DFT results

- Au3Cu (R-3m), (11-20) slab, thickness t = 5.7 Å: r2SCAN meta-GGA E_vac − EF 4.8 eV
- RuZn2Si (P6_3/mmc): DFT (PBEsol) bulk modulus B 152 GPa
- ZrTiNbN3 (C2/c): r²SCAN+D3(BJ)+SOC DOS near EF (about ±0.4 eV) 0.408 states/eV per atom
- MgAgInSe3 (Cm), (0 1 0) slab, thickness t = 8.5 Å: r2SCAN meta-GGA E_vac − E_CBM 4.1 eV
- Ir2CoPt (R3m), (11-20) surface, 5.4 Å film: HISS theoretical VBM–CBM gap 0.0 eV
- La3PdGa3Ge2 (P-62m), point defect Bi_Ge, doped with 16.7% bismuth: PBEsol+DMFT largest long-lived d-shell local moment in the paramagnetic state 0.028 Bohr magnetons, largest instantaneous d-electron local moment 0.780 Bohr magnetons
- ScInZnSe3 (Cmcm): HSE06 hybrid DFT formation energy -1.1 eV per atom
- SnPtO4 (Cmmm): BEEF-vdW formation energy -1.0 eV per atom
- ZnSiO3 (Amm2): DFT (PBEsol) electron effective mass m* 0.41 m_e
- KGaSe2 (C2/c), (0 0 1) slab, thickness t = 16.1 Å: r²SCAN+rVV10 theoretical lowest direct bandgap 2.939 eV
- Ba2Ag3InAl4 (P-4m2), neutral point defect V_Al (site 3 of 3), 30 atoms per supercell, pure elements as reference: DFT (PBEsol) defect formation energy 0.7 eV
- Ca4InSb (P4/mmm), neutral point defect V_Ca, 24 atoms per supercell, pure elements as reference: HSE06 hybrid DFT (remark: doubtful: it includes the strain energy of another functional's geometry) defect formation energy 1.8 eV